Simulation summary

tetragonal rutile tin dioxide, Sn-site Al (Al_Sn), charge +1, spin 1, about C1 symmetry, nucleus: O with 1 Al at 2.09 Å and 2 Sn at 2.21 to 2.23 Å, with the most spin, mean of 2 alike | DD-PBE0 on HSE06 geometries | ¹⁷O hyperfine coupling (A_xx + A_yy + A_zz)/3 -26.6 MHz | uniaxial hyperfine constant b of the oxygen-17 nucleus (A∥ = a + 2b) -65.1 MHz | ¹⁷O quadrupolar coupling constant C_Q -13.3 MHz | spin density integrated over the atom's Voronoi cell 0.902 electrons
gas-phase dissociative electron attachment e⁻ + Zr(MeCp)Me → ZrMe + MeCp⁻ | r2SCAN-D4//ωB97X-D3(BJ) (remark: not checked against measurements; a ground state's spin is unsure) | thermodynamic threshold energy at 0 K 2.90 eV
orthorhombic CaPtIn2 (Cmcm), r2SCAN-optimized geometry with lattice parameters a < c < b | PBEsol | average Fermi velocity 7.21 ×10⁵ m/s
pašavaite (Pd3Pb2Te2), r2SCAN-optimized geometry with lattice parameters a < c < b | r2SCAN + Boltzmann transport with a constant relaxation time (remark: this method missed its lab check on Hall coefficients for a constant mean free path) | ordinary Hall coefficient for B ∥ a and ω_cτ ≪ 1 at 295 K (R_H < 0 for electrons) 0.669 ×10⁻¹⁰ m³/C | ordinary R_H at 295 K (H ∥ b, low-field limit, negative if electron-like) -3.62 ×10⁻¹⁰ m³/C | weak-field ordinary Hall constant at 295 K for a c-axis field (positive if hole-like) -8.58 ×10⁻¹⁰ m³/C | direction-averaged initial slope dρ_H/dB of the ordinary Hall resistivity at 295 K (negative if electron-like) -3.85 ×10⁻¹⁰ m³/C
Pd2Si (P-62m), Pd on Si's site, the 1b Si site | PBEsol + defect scattering theory (remark: not checked against measurements; the crystal distorts easily, so it may depend on the cell; may not be converged with the cell's size; a host atom left its site as it relaxed; may depend on the cell's size) | average residual resistivity per at.% over crystal directions, dilute limit 92.8 μΩ cm per at.%
the gas-phase dissociative electron attachment e⁻ + SiMe3(OEt) → SiMe2(OEt) + CH3⁻ | B2GP-PLYP-D3(BJ)//ωB97X-D3(BJ) (remark: not checked against measurements) | thermodynamic threshold energy at 0 K 3.94 eV
amorphous oxide of Ga and Zn in the atomic ratio 1:1, Zn atom (neighbours O at 1.87, 1.95, 1.96 and 1.97 Å; nearest metal Zn at 3.02 Å), defect-free, melt-quenched sample 1 | LAK ΔSCF on r2SCAN geometries (remark: not checked against measurements; a learned potential made the glass) | Zn 2p XPS binding energy shift vs. the mean over Zn atoms in the defect-free film -0.38 eV
gaseous Ru(OH)2, name: dihydroxoruthenium | r2SCAN-D4//ωB97X-D3(BJ) | E_el(S = 1) − E_el(S = 2) 0.58 eV